Calculated properties

formula & space group & case & method & remark & change in net spin moment caused by a single vacancy [Bohr magnetons] \\
\hline
NaBiS$_{2}$ (sodium bismuth disulfide) & C2/c & neutral Bi vacancy (VBi) & r2SCAN+rVV10 & - & 1 \\
Mo$_{2}$NbKSe$_{6}$ & P$\bar{6}$2m & neutral Se vacancy (VSe) & r²SCAN & - & 0.00 \\
TbSiSe3 & R-3 & neutral Tb vacancy & r²SCAN & 4f moments left out & 1 \\
NbLi$_{7}$O$_{6}$ & R3 & neutral O vacancy (VO) & r²SCAN & - & 0.00 \\
ULa$_{7}$Tl$_{16}$Cl$_{40}$ & Cm & neutral Cl vacancy (VCl) & r2SCAN+rVV10 & - & 1 \\
SiCH2 & P3m1 & neutral Si vacancy & r²SCAN & - & 0.00 \\
Zr$_{7}$Ba$_{6}$CsO$_{21}$ & P2/m & neutral O vacancy (VO) & r²SCAN & - & 0.00 \\
Sr5Ge2Te2 & Cmce & neutral Te vacancy & r2SCAN+rVV10 & - & 0.00 \\
NiPrSb & F$\bar{4}$3m & neutral Ni vacancy (VNi) & r2SCAN+rVV10 & 4f moments left out & 0.00 \\
Ag3NbTe4 & P-43m & neutral Ag vacancy & r2SCAN+rVV10 & - & 0.00 \\
Al$_{3}$ScCo$_{2}$O$_{8}$ & R$\bar{3}$m & neutral O vacancy (VO) & r2SCAN+U & - & 0.00 \\
Th$_{3}$Ba$_{2}$Na$_{3}$F$_{18}$ & Im$\bar{3}$m & neutral Th vacancy (VTh) & r²SCAN & - & 0.00 \\
GeSi2O6 & P32 & neutral O vacancy & r²SCAN & - & 0.00 \\
Zr8Rh7Bi8 & F-43m & neutral Zr vacancy & r²SCAN & - & 0.00 \\
Ta$_{2}$MnLiO$_{6}$ & R3 & neutral O vacancy (VO) & r²SCAN & - & 3.94 \\
GaAuO$_{2}$ & I$\bar{4}$m2 & neutral Ga vacancy (VGa) & r²SCAN & - & 0.00 \\
scheelite-type BaMoO4 & I41/a & neutral O vacancy & r2SCANh & - & 0.00 \\
NdPa4O10 & R-3m & neutral O vacancy & r²SCAN & 4f moments left out & -0.05 \\
MoSiO2(PO4) & P21/c & neutral Mo vacancy & r2SCAN+U+rVV10 & - & 0.00 \\
CaThN2 & I41/amd & neutral N vacancy & r²SCAN & - & 0.00 \\
BeCsSiH$_{5}$ & C2/m & neutral Si vacancy (VSi) & r2SCANh & - & 0.00 \\
wolframite-type GaTaO4 & P2/c & neutral Ta vacancy & r²SCAN & - & 1 \\
Al$_{4}$CdO$_{7}$ & C2/c & neutral O vacancy (VO) & r²SCAN & - & 0.00 \\
Al$_{2}$Cd$_{17}$Si$_{6}$O$_{32}$ & P$\bar{1}$ & neutral Cd vacancy (VCd) & r²SCAN & - & 1.96 \\